DFT results

Calculations on HfTi3O8 (C222) with GGA-PBEsol yield a lattice constant a of 5.397 Å, a lattice constant b of 9.841 Å, a lattice constant c of 5.403 Å, a density of 5.209 g/cm³, a mean distance to the nearest neighbour of 1.937 Å and a mean distance from Ti to its 6 nearest neighbours of 1.959 Å.
Calculations on a (110) film of Na2Se (about 10 Å thick) with HSE06@PBE yield a calculated band gap of 2.8 eV.
Calculations on the Sc_Mo defect in WMoTe4 (P-6m2) (1 in 4) with rev-vdW-DF2 (remark: doubtful: the moment doesn't fit the electron count, so bands are partly filled on this k-mesh) yield a net spin moment of the cell of 0.870 μB and a largest spin moment on one atom of 0.174 μB.
Calculations on the V_Ti⁰ defect in TiTaAl4 (Amm2) (36-atom cell) with GGA-PBEsol yield a mean outward shift of the defect site's first shell of neighbours of -0.029 Å and a largest shift of a host atom of 0.057 Å.
With GGA-PBE, we obtain for the MnS2(001) surface (Pa-3) (5.5 Å film) a mean distance to the nearest neighbour of 2.247 Å, a distance between the film's outermost nuclei of 4.349 Å and a shortest distance between two atoms of 2.237 Å.
Calculations on Sn2SSe3 (P2/m) with PBE+D3(BJ) yield a lattice constant a of 6.571 Å, a lattice constant b of 3.799 Å, a lattice constant c of 11.96 Å, a density of 5.635 g/cm³, a mean distance to the nearest neighbour of 2.684 Å and a β of the conventional cell of 90.06 °.
With WC, we obtain for a (001) film of ScS (about 8 Å thick, with Sn for the outermost Sc) a density of states within about 0.2 eV of the Fermi level of 0.435 states/eV per atom.
With WC, we obtain for the Nb_Zr defect in ZrO2 (P42/nmc) (1 in 8) a net spin moment of the cell of 1 μB and a largest spin moment on one atom of 0.737 μB.
With PBE+rVV10L, we obtain for a (111) film of Zr3Al (about 8 Å thick, with Mg for the outermost Al) a work function of 4.2 eV.
With GGA-PBE, we obtain for the (110) surface of rock-salt SrS (Fm-3m) (8.5 Å film) an electron affinity of 2.0 eV.
With GGA-PBEsol, we obtain for the V_Si⁰ defect (site 6 of 14) in GeSi14C (P3m1) (48-atom cell, from the pure elements) a defect formation energy of 3.4 eV.
Calculations on a neutral V-on-W antisite in WVS4 (Amm2) (under -3% of biaxial strain in the (10-10) plane, 24-atom cell) with r²SCAN+rVV10 yield a density of states within about 0.4 eV of the Fermi level of 0.283 states/eV per atom, a spin polarisation near the Fermi level of -25.28 %, a net spin moment of the cell of 3.707 μB and a largest spin moment on one atom of 0.817 μB.
Calculations on the MgZnO2(11-20) surface (R-3m) (9.0 Å film) with HSE06@PBE yield an electron affinity of 3.4 eV.
Calculations on the InAlSbBi(11-20) surface (R3m) (6.9 Å film) with PBE+D3(BJ) yield a surface energy of 0.6 J/m².
With PBE0, we obtain for a neutral As vacancy (site 4 of 5) in In4AlAs5 (Cm) (30-atom cell) (remark: doubtful: the moment doesn't fit the electron count, so bands are partly filled on this k-mesh) a calculated widest gap near the Fermi level of 0.210 eV, a calculated gap between filled and empty levels of 0.000 eV, a net spin moment of the cell of 0.500 μB and a largest spin moment on one atom of 0.048 μB.
Calculations on the O_i⁰ defect in Pb4SnS2Se3 (C2/m) (30-atom cell, from the pure elements) with GGA-PBE yield a defect formation energy of -0.4 eV.